{"compound": "Cd₄SSe₃", "space_group": "Amm2", "system": "neutral S self-interstitial (Sᵢ), 32-atom cell, μi = μi(pure element)", "method": "SCAN+rVV10", "remark": "doubtful: it includes the strain energy of another functional's geometry", "energy of formation [eV]": 1.07}